According to r2SCAN meta-GGA, Mo3Si [P42/nbc] has a ρ_calc of 8.81 g cm⁻³, a signed distance to the hull of all other phases (positive above) of 117 meV per atom, an E_coh of 5.60 eV per atom and a Fermi-level density of states of 0.50 per eV per atom. Measurements on Mo3Si (cubic, Pm-3n) find a density of 8.97 g/cm³ (theoretical density).

According to r2SCAN meta-GGA, orthorhombic Cu2ZnSiS4 has a ρ_calc of 4.04 g cm⁻³, a signed distance to the hull of all other phases (positive above) of -15 meV per atom and an E_coh of 3.89 eV per atom. In the lab, it shows a density of 3.97 g/cm³ (orthorhombic wurtz-stannite, calculated from X-ray cell).

According to r2SCAN meta-GGA, Cr23C6 [Fm-3m] has a ρ_calc of 6.85 g cm⁻³, a signed distance to the hull of all other phases (positive above) of 95 meV per atom, an E_coh of 4.25 eV per atom and a Fermi-level density of states of 0.51 per eV per atom. In experiments on Cr23C6 (Fm-3m), the density is 6.99 g/cm³ (cubic, theoretical density) and the cohesive energy is 5.02 eV per atom (cubic, atomization energy from thermochemical data at 298 K).

According to r2SCAN+rVV10, CaBi4O9 [P2/c] has a ρ_calc of 8.38 g cm⁻³, a signed distance to the hull of all other phases (positive above) of 25 meV per atom and an E_coh of 4.20 eV per atom.

At the r2SCAN meta-GGA level, YRhSn [P-62m] shows a ρ_calc of 8.20 g cm⁻³, a signed distance to the hull of all other phases (positive above) of -52 meV per atom, an E_coh of 5.21 eV per atom and a Fermi-level density of states of 0.55 per eV per atom.

At the r2SCAN+U level, PbCuF6 [P-1] shows a ρ_calc of 5.84 g cm⁻³ and a signed distance to the hull of all other phases (positive above) of -15 meV per atom.

According to r2SCAN+rVV10, Co4InAs3 [Imm2] has a ρ_calc of 8.62 g cm⁻³, a signed distance to the hull of all other phases (positive above) of 53 meV per atom, an E_coh of 4.11 eV per atom and a Fermi-level density of states of 0.31 per eV per atom.

According to r2SCAN meta-GGA, Sc2RuAu [Fm-3m] has a ρ_calc of 9.11 g cm⁻³, a signed distance to the hull of all other phases (positive above) of 86 meV per atom, an E_coh of 5.15 eV per atom and a Fermi-level density of states of 0.54 per eV per atom.

At the r2SCAN meta-GGA level, Mg2PtGa [P63/mmc] shows a ρ_calc of 7.35 g cm⁻³, a signed distance to the hull of all other phases (positive above) of -77 meV per atom, an E_coh of 3.69 eV per atom and a Fermi-level density of states of 0.26 per eV per atom.

At the r2SCAN meta-GGA level, SrTc4As2 [Cmmm] shows a ρ_calc of 8.20 g cm⁻³, a signed distance to the hull of all other phases (positive above) of -14 meV per atom and a Fermi-level density of states of 0.54 per eV per atom.

According to HSE06 hybrid DFT, Sr9Sn3N2 [P-3m1] has a ρ_calc of 4.43 g cm⁻³ and a signed distance to the hull of all other phases (positive above) of -14 meV per atom.

According to r2SCAN meta-GGA, Bi2TiO5 [Cmc21] has a ρ_calc of 7.31 g cm⁻³, a signed distance to the hull of all other phases (positive above) of 14 meV per atom and an E_coh of 5.00 eV per atom.

According to r2SCAN meta-GGA, TiAl3-type NbGa3 has a ρ_calc of 8.00 g cm⁻³, a signed distance to the hull of all other phases (positive above) of -21 meV per atom, an E_coh of 4.09 eV per atom and a Fermi-level density of states of 0.15 per eV per atom.

At the r2SCAN meta-GGA level, pyrochlore Dy2Ti2O7 shows a ρ_calc of 6.90 g cm⁻³ and a signed distance to the hull of all other phases (positive above) of 14 meV per atom. When Dy2Ti2O7 (Fd-3m) is measured, the density is 6870 kg/m³, or 6.87 g/cm³.

According to r2SCAN meta-GGA, DyRu2B [Pnma] has a ρ_calc of 10.50 g cm⁻³, a signed distance to the hull of all other phases (positive above) of 12 meV per atom and a Fermi-level density of states of 0.33 per eV per atom.

According to r2SCAN meta-GGA, CaRh4Ge2 [P42/mnm] has a ρ_calc of 8.72 g cm⁻³, a signed distance to the hull of all other phases (positive above) of 49 meV per atom, an E_coh of 5.14 eV per atom and a Fermi-level density of states of 0.62 per eV per atom.

According to r2SCAN+rVV10, ZnIn2SnP4 [I-4] has a ρ_calc of 4.67 g cm⁻³, a signed distance to the hull of all other phases (positive above) of 3 meV per atom and an E_coh of 3.38 eV per atom.

According to r2SCAN+rVV10, Y3ScS6 [R-3] has a ρ_calc of 3.44 g cm⁻³, a signed distance to the hull of all other phases (positive above) of 32 meV per atom and an E_coh of 5.92 eV per atom.

According to r2SCAN meta-GGA, YZnPO [R-3m] has a ρ_calc of 5.09 g cm⁻³, a signed distance to the hull of all other phases (positive above) of -38 meV per atom and an E_coh of 5.04 eV per atom.

At the r2SCAN meta-GGA level, NbNiGe2 [P4/nmm] shows a ρ_calc of 8.31 g cm⁻³, a signed distance to the hull of all other phases (positive above) of 23 meV per atom, an E_coh of 5.08 eV per atom and a Fermi-level density of states of 0.38 per eV per atom.

At the vdW-DF3-opt2 level, Ir3Pt [R-3m] shows a ρ_calc of 21.99 g cm⁻³, a signed distance to the hull of all other phases (positive above) of 37 meV per atom and a Fermi-level density of states of 1.16 per eV per atom.

According to r2SCAN meta-GGA, ordered CuAlTe0.5S1.5 [C2] has a ρ_calc of 4.13 g cm⁻³, a signed distance to the hull of all other phases (positive above) of 46 meV per atom and an E_coh of 4.05 eV per atom.

At the r2SCAN meta-GGA level, ordered W0.1875Mo0.8125 [Amm2] shows a ρ_calc of 11.90 g cm⁻³, a signed distance to the hull of all other phases (positive above) of 2 meV per atom, an E_coh of 6.06 eV per atom and a Fermi-level density of states of 0.48 per eV per atom.

According to r2SCAN meta-GGA, cementite (Fe3C) [Pnma] has a ρ_calc of 7.75 g cm⁻³, a signed distance to the hull of all other phases (positive above) of 157 meV per atom, an E_coh of 5.25 eV per atom and a Fermi-level density of states of 0.59 per eV per atom. In experiments on Fe3C (Pnma), the density is 7.729 g/cm³ (cohenite).